Calculations on Sr8Mn3N8 (C2/m) with DFT (r2SCAN) yield a n(Mn 3d) per atom summed over filled states of 5.3, an occupied Mn 3d band center relative to the Fermi level of -3.02 eV, a n(N 2p) per atom summed over filled states of 4.5 and an occupied N 2p band center relative to the Fermi level of -3.06 eV.

With r2SCAN+rVV10, we obtain for La6Ge2SbTe3 (C2/m) a n(La 5d) per atom summed over filled states of 2.0, a n(La 4f) per atom summed over filled states of 0.1, an occupied La 4f band center relative to the Fermi level of -1.80 eV, a n(Ge 4s) per atom summed over filled states of 1.4, an occupied Ge 4s band center relative to the Fermi level of -7.53 eV and a n(Ge 4p) per atom summed over filled states of 3.1.

Calculations on Cu3S2 (Cm) with DFT (r2SCAN) yield a n(Cu 3d) per atom summed over filled states of 9.7, an occupied Cu 3d band center relative to the Fermi level of -2.42 eV, a n(S 3p) per atom summed over filled states of 4.9 and an occupied S 3p band center relative to the Fermi level of -4.16 eV.

Calculations on Ac4IrBr5 (Immm) with r2SCAN+rVV10 yield a n(Br 4p) per atom summed over filled states of 5.3 and an occupied Br 4p band center relative to the Fermi level of -5.29 eV.